{"formula": "ZnGeSb2", "sg": "P-42c", "xc": "r2SCAN+rVV10", "cell volume per atom [Å^3/atom]": 28}